DFT results

compound, case, method, remark, result
the reaction OH* → H* + O* on Ni(111), -, harmonic transition-state theory on rev-vdW-DF2, this method missed its lab check on barriers, "log10 of the forward rate constant in s⁻¹ at 200 °C 4.0; log10 of the forward rate constant in s⁻¹ at 300 °C 5.6; log10 of the forward rate constant in s⁻¹ at 400 °C 6.8; log10 kb (s⁻¹ per site, unit coverages) at 300 °C 3.3"
elementary step NO* + * → N* + O* on Mo(110) with 10.7 O/nm² pre-adsorbed, in-plane cell area 1.12 nm², harmonic transition-state theory on RPBE//rev-vdW-DF2, "the layer rearranges into a higher form than its reference, and a lower one may exist; the layer has a lower arrangement that the search missed; the barrier may be too high, as the path starts above the reactants' lowest state; no saddle was found on the path", "log10 of the forward rate constant in s⁻¹ at 200 °C 8.3; log10 of the forward rate constant in s⁻¹ at 300 °C 9.2; log10 of the forward rate constant in s⁻¹ at 400 °C 9.9; log10 kb (s⁻¹ per site, unit coverages) at 300 °C -16.8"
the reaction Rh(EtCp)(chd)* → Rh(cyclo[C(CHCH3)CHCHCHCH])(chd)* + H* on Rh(111), "chd: 1,3-cyclohexadiene", harmonic transition-state theory on optB88-vdW//rev-vdW-DF2, the same calculation in rev-vdW-DF2 missed its lab check on barriers, "log10 of the forward rate constant in s⁻¹ at 200 °C 9.4; log10 of the forward rate constant in s⁻¹ at 300 °C 10.1; log10 of the forward rate constant in s⁻¹ at 400 °C 10.5; log10 kb (s⁻¹ per site, unit coverages) at 300 °C -7.6; log10 of the probability of reaction per surface impingement from the gas at 300 °C 0.0"
formation of CH3* and OH* from CH3OH* on (021)-oriented C49-TiSi2 with silicon termination (axis convention a < c < b), -, harmonic transition-state theory on optB88-vdW//rev-vdW-DF2, "the same calculation in rev-vdW-DF2 missed its lab check on barriers; a structure isn't fully relaxed; a lower path, on which other bonds change too, may exist", "log10 of the forward rate constant in s⁻¹ at 200 °C 7.6; log10 of the forward rate constant in s⁻¹ at 300 °C 8.7; log10 of the forward rate constant in s⁻¹ at 400 °C 9.4; log10 kb (s⁻¹ per site, unit coverages) at 300 °C -10.4; log10 of the probability of reaction per surface impingement from the gas at 300 °C -3.1"
"loss of one I atom from adsorbed SiF2I2 to the surface, forming SiF2I* and I*, on Si-terminated NbSi2(10-12)", -, harmonic transition-state theory on rev-vdW-DF2, this method missed its lab check on barriers; the saddle is mainly another motion than the bond's breaking, "log10 of the forward rate constant in s⁻¹ at 200 °C 11.1; log10 of the forward rate constant in s⁻¹ at 300 °C 11.4; log10 of the forward rate constant in s⁻¹ at 400 °C 11.5; log10 kb (s⁻¹ per site, unit coverages) at 300 °C -3.0; log10 of the probability of reaction per surface impingement from the gas at 300 °C -1.2"
HCO(ads) → CH(ads) + O(ads) on IrAl(110) with mixed Al/Ir termination, -, harmonic transition-state theory on optB88-vdW//rev-vdW-DF2, the same calculation in rev-vdW-DF2 missed its lab check on barriers, "log10 of the forward rate constant in s⁻¹ at 200 °C 1.4; log10 of the forward rate constant in s⁻¹ at 300 °C 3.4; log10 of the forward rate constant in s⁻¹ at 400 °C 4.8; log10 kb (s⁻¹ per site, unit coverages) at 300 °C 2.9"
surface reaction cyclo[C(CH2CH3)(SiI)CHCHCHCH](ads) → EtCp(ads) + SiI(ads) on NiSi2(111) with Si termination, -, harmonic transition-state theory on r²SCAN+rVV10//rev-vdW-DF2, the same calculation in rev-vdW-DF2 missed its lab check on barriers, "log10 of the forward rate constant in s⁻¹ at 200 °C 5.0; log10 of the forward rate constant in s⁻¹ at 300 °C 6.6; log10 of the forward rate constant in s⁻¹ at 400 °C 7.7; log10 kb (s⁻¹ per site, unit coverages) at 300 °C 6.9"
the reaction TaNF3* + H* → TaNF2* + HF* on N-terminated ε-TaN(10-11), -, harmonic transition-state theory on RPBE//rev-vdW-DF2, "freeing the products takes more than this barrier; probably too high; only an estimate, as no saddle converged; a reactant or product has no intact minimum", "lg(kf/s⁻¹) at 200 °C, site-normalised, unit coverages -11.7; lg(kf/s⁻¹) at 300 °C, site-normalised, unit coverages -7.1; lg(kf/s⁻¹) at 400 °C, site-normalised, unit coverages -3.9"
the reaction CH3NCCH2* + O* → CH2CNCH2* + OH* on Cu(111), -, harmonic transition-state theory on r²SCAN+rVV10//rev-vdW-DF2, the same calculation in rev-vdW-DF2 missed its lab check on barriers, "lg(kf/s⁻¹) at 200 °C, site-normalised, unit coverages 5.4; lg(kf/s⁻¹) at 300 °C, site-normalised, unit coverages 6.6; lg(kf/s⁻¹) at 400 °C, site-normalised, unit coverages 7.5; log10 kb (s⁻¹ per site, unit coverages) at 300 °C 4.3"
reaction Zn(iPr-amd)* → Zn* + iPr-amd* on Co(0001), "iPr-amd: N,N'-diisopropylacetamidinate", harmonic transition-state theory on r²SCAN+rVV10//rev-vdW-DF2, the same calculation in rev-vdW-DF2 missed its lab check on barriers; its magnetic state may differ from rev-vdW-DF2's, "log10 of the forward rate constant in s⁻¹ at 200 °C 6.4; log10 of the forward rate constant in s⁻¹ at 300 °C 7.3; log10 of the forward rate constant in s⁻¹ at 400 °C 8.0; log10 kb (s⁻¹ per site, unit coverages) at 300 °C 6.2"
"loss of one Br atom from adsorbed AlBr2I to the surface, forming AlBrI* and Br*, on Al-terminated Al3Ta(110)", -, harmonic transition-state theory on r²SCAN+rVV10//rev-vdW-DF2, the same calculation in rev-vdW-DF2 missed its lab check on barriers, "log10 of the forward rate constant in s⁻¹ at 200 °C 7.8; log10 of the forward rate constant in s⁻¹ at 300 °C 8.6; log10 of the forward rate constant in s⁻¹ at 400 °C 9.2; log10 kb (s⁻¹ per site, unit coverages) at 300 °C 11.5; log10 of the probability of reaction per surface impingement from the gas at 300 °C 0.0"
reaction Ir(C2H4)(Cp)* → Ir(Cp)* + C2H4* on Si-terminated IrSi(011) (axes b < a < c), -, harmonic transition-state theory on rev-vdW-DF2, this method missed its lab check on barriers, "log10 of the forward rate constant in s⁻¹ at 200 °C 6.3; log10 of the forward rate constant in s⁻¹ at 300 °C 7.4; log10 of the forward rate constant in s⁻¹ at 400 °C 8.1; log10 kb (s⁻¹ per site, unit coverages) at 300 °C -0.4"